Task: estimate the HSE06 on r2SCAN geometries result for an O atom (neighbours Ga at 1.81 Å (which has 4 O), In at 2.17 Å (5 O), In at 2.21 Å (6 O); 3.6 Å from the defect) at an O vacancy holding one H (charge 0; as H on metal; the missing O was bonded to 2 In, 1 Ga and 1 Zn; nearest metals In at 1.9 Å, In at 2.1 Å, Zn at 2.2 Å, Ga at 3.3 Å and Ga at 3.4 Å) in a-InGaZnO4 (remark: a learned potential made the glass; it may ionize in a larger cell; this form is never the stable one in HSE06).
Answer: s-orbital spin population in the atom's PAW sphere 0.007 electrons and p component of the local spin magnetization in the PAW sphere 0.056 electrons

Task: estimate the r²SCAN result for an O atom (neighbours Ga at 1.86 Å (which has 3 O), Ga at 1.89 Å (4 O), Ga at 2.05 Å (5 O); 1.7 Å from the defect) at an O vacancy (charge +1; the missing O was bonded to 3 Ga; nearest metals Ga at 1.7 Å, Ga at 1.7 Å, Ga at 1.8 Å, Ga at 3.7 Å and Ga at 3.7 Å) in a-Ga2O3 (remark: a learned potential made the glass; this form is never the stable one in HSE06).
Answer: s-orbital spin population in the atom's PAW sphere 0.008 electrons and p component of the local spin magnetization in the PAW sphere 0.076 electrons

Q: What does HSE06 on r2SCAN geometries give for an O atom (neighbours Zn at 1.86 Å (which has 2 O), Ga at 1.87 Å (5 O), Zn at 1.97 Å (4 O); 1.79 Å from the defect) at an O vacancy holding one H (charge 0; as H on metal; the missing O was bonded to 2 Ga and 1 Zn; nearest metals Zn at 1.4 Å, Ga at 1.9 Å, Ga at 2.3 Å, Zn at 3.1 Å and Zn at 3.7 Å) in amorphous indium gallium zinc oxide with an atomic ratio of In:Ga:Zn = 1:3:2 (remark: a learned potential made the glass; this form is never the stable one in HSE06)?
A: The s-orbital spin population in the atom's PAW sphere is 0.004 electrons and the p component of the local spin magnetization in the PAW sphere is 0.066 electrons.

Task: estimate the LAK on r2SCAN geometries result for a Zn atom (neighbours O at 1.90, 1.93 and 1.94 Å; nearest metal Ga at 2.82 Å; 2.62 Å from the defect) at an O vacancy (charge +1; the missing O was bonded to 2 Ga and 1 Zn; nearest metals Ga at 1.8 Å, Ga at 1.9 Å, Zn at 2.6 Å, Ga at 3.5 Å and Ga at 3.8 Å) in amorphous gallium zinc oxide with an atomic Ga:Zn ratio of 1:1 (remark: a learned potential made the glass; this form is never the stable one in HSE06).
Answer: s-orbital spin population in the atom's PAW sphere -0.001 electrons, p component of the local spin magnetization in the PAW sphere 0.000 electrons and d-projected spin population within the atomic PAW sphere 0.003 electrons

Q: What does HSE06 on r2SCAN geometries give for an O atom (neighbours Ga at 1.81 Å (which has 3 O), Ga at 1.88 Å (4 O), Ga at 1.97 Å (5 O); 1.94 Å from the defect) at an O vacancy (charge +1; the missing O was bonded to 3 Ga; nearest metals Ga at 1.7 Å, Ga at 1.7 Å, Ga at 1.9 Å, Ga at 3.2 Å and Zn at 3.3 Å) in amorphous Ga-Zn oxide (Ga:Zn = 5:1) (remark: a learned potential made the glass; this form is never the stable one in HSE06)?
A: The s-orbital spin population in the atom's PAW sphere is 0.005 electrons and the p component of the local spin magnetization in the PAW sphere is 0.076 electrons.

Task: estimate the r²SCAN result for an H atom (neighbours Ga at 1.77 Å (which has 3 O), Zn at 1.86 Å (3 O), Zn at 2.02 Å (3 O); nearest O at 2.70 and 2.73 Å) at an O vacancy holding one H (charge 0; as H on metal; the missing O was bonded to 1 Ga and 3 Zn; nearest metals Ga at 1.8 Å, Zn at 1.9 Å, Zn at 2.2 Å, Zn at 2.7 Å and Zn at 3.3 Å) in amorphous indium gallium zinc oxide with an atomic ratio of In:Ga:Zn = 1:3:6 (remark: a learned potential made the glass; this form is never the stable one in HSE06).
Answer: s-orbital spin population in the atom's PAW sphere 0.001 electrons

Task: estimate the r²SCAN result for an O atom (neighbours Zn at 1.88 Å (which has 4 O), Zn at 2.02 Å (3 O), Zn at 2.05 Å (4 O), In at 2.24 Å (5 O); 2.55 Å from the defect) at interstitial H (charge 0; as H on metal; nearest metals Zn at 1.6 Å, Zn at 2.1 Å, Zn at 2.8 Å, Zn at 3.2 Å and In at 3.3 Å) in amorphous indium gallium zinc oxide with an atomic ratio of In:Ga:Zn = 1:1:2 (remark: a learned potential made the glass; the structure isn't a minimum in HSE06; this form is never the stable one in HSE06).
Answer: s-orbital spin population in the atom's PAW sphere 0.005 electrons and p component of the local spin magnetization in the PAW sphere 0.125 electrons

Q: What does LAK on r2SCAN geometries give for an In atom (neighbours O at 2.06, 2.11, 2.20 and 2.21 Å; nearest metal Zn at 3.02 Å; 1.96 Å from the defect) with the most spin in its sphere at an O vacancy (charge +1; the missing O was bonded to 1 In, 1 Ga and 2 Zn; nearest metals Ga at 1.9 Å, In at 2.0 Å, Zn at 2.0 Å, Zn at 2.8 Å and Zn at 2.9 Å) in amorphous In-Ga-Zn oxide (In:Ga:Zn = 5:1:6) (remark: a learned potential made the glass; it may ionize in a larger cell; this form is never the stable one in HSE06)?
A: The s-orbital spin population in the atom's PAW sphere is 0.080 electrons, the p component of the local spin magnetization in the PAW sphere is 0.087 electrons and the d-projected spin population within the atomic PAW sphere is 0.006 electrons.

Q: What does LAK on r2SCAN geometries give for an In atom (neighbours O at 2.06, 2.09, 2.16, 2.17, 2.27 and 2.29 Å; nearest metal Ga at 2.92 Å; 6.08 Å from the defect) at an O vacancy holding one H (charge 0; as H on metal; the missing O was bonded to 3 Ga; nearest metals Ga at 1.8 Å, Ga at 2.1 Å, Ga at 2.3 Å, Ga at 3.2 Å and Ga at 3.3 Å) in amorphous indium gallium oxide with an atomic In:Ga ratio of 1:5 (remark: a learned potential made the glass; it may ionize in a larger cell; this form is never the stable one in HSE06)?
A: The s-orbital spin population in the atom's PAW sphere is 0.002 electrons, the p component of the local spin magnetization in the PAW sphere is 0.000 electrons and the d-projected spin population within the atomic PAW sphere is 0.000 electrons.

Task: estimate the LAK on r2SCAN geometries result for an In atom (neighbours O at 2.08, 2.14, 2.15, 2.17 and 2.24 Å; nearest metal In at 3.16 Å; 2.18 Å from the defect) at an O vacancy (charge +1; the missing O was bonded to 4 In; nearest metals In at 1.9 Å, In at 2.2 Å, In at 2.7 Å, In at 2.7 Å and Zn at 3.1 Å) in amorphous In-Zn oxide (In:Zn = 1:1) (remark: a learned potential made the glass; it may ionize in a larger cell; this form is never the stable one in HSE06).
Answer: s-orbital spin population in the atom's PAW sphere 0.014 electrons, p component of the local spin magnetization in the PAW sphere 0.011 electrons and d-projected spin population within the atomic PAW sphere 0.005 electrons